First-principles data

## Mg2Ir5GeB2 (P4/mbm)
r2SCAN meta-GGA results
bulk modulus B0: 245 GPa

## ZnCrO3 (C2/c)
r²SCAN+U results
bulk modulus B0: 177 GPa